DFT results

amorphous SiO2 with 4.1 OH per nm², reaction O-H* + InCp → O-In* + CpH (InCp = (cyclopentadienyl)indium) at a full inhibitor layer of (dimethylamino)trimethylsilane (bound by SiMe3(NMe2) + H* → SiC3H9* + C2H7N; 2.8 per nm²), 1.45 nm² cell by rev-vdW-DF2//r2SCAN+rVV10 (remark: not checked against measurements; one patch of a glass that a learned potential made; the slab has a lower form) → transition-state energy (relative to the separated reactants) 1.22 eV, activation barrier (from the adsorbed state) 1.59 eV, shift of the transition-state energy by the inhibitor (inhibited less uninhibited surface, each at its best site) 1.19 eV, reaction energy (from the separated reactants to the adsorbed products) -0.03 eV, reaction energy (from the separated reactants to the separated products) 0.21 eV